Simulation summary

We ran RPBE on an ordinary silicon-silicon bond near the boundary between nitridated SiO$_{2}$ and the Si(001) surface (1.2 Å into the Si from interface 1, total charge 0, reaction: Si-Si + NH3 → Si-NH2 + H-Si) (remark: one path at one site in one model; not checked against measurements) and found that its E$_{IS}$ relative to neutral site + NH$_{3}$(g) is 0.72 eV, its energy of the transition state with respect to the neutral site plus free NH$_{3}$ is 2.71 eV and its relative energy of the final state (zero: separated neutral site and NH$_{3}$ gas molecule) is 1.45 eV. When an O vacancy near the interface of HfO2/SiO2 on Si0.75Ge0.25(001) strained to Si (0.3 Å into the Si0.75Ge0.25 from interface 1, the upper (001) face of Si0.75Ge0.25 against SiO2, total charge 0, reaction: Si-Si + NH3 → Si-NH2 + H-Si) is calculated with HISS (remark: one path at one site in one model; not checked against measurements), the E$_{IS}$ relative to neutral site + NH$_{3}$(g) is -1.80 eV, the energy of the transition state with respect to the neutral site plus free NH$_{3}$ is 2.23 eV and the relative energy of the final state (zero: separated neutral site and NH$_{3}$ gas molecule) is 0.68 eV. We ran HSE06 hybrid DFT on a non-defective Si–O linkage near the a-SiO$_{2}$/a-InGaZnO$_{4}$ heterointerface (model 2) (2.1 Å into the amorphous SiO2 from interface 1, total charge 0, reaction: Si-O + NH3 → Si-NH2 + H-O) (remark: one path at one site in one model; may include a change elsewhere in the stack; not checked against measurements) and found that its E$_{IS}$ relative to neutral site + NH$_{3}$(g) is 0.20 eV, its energy of the transition state with respect to the neutral site plus free NH$_{3}$ is 2.06 eV and its relative energy of the final state (zero: separated neutral site and NH$_{3}$ gas molecule) is 0.82 eV.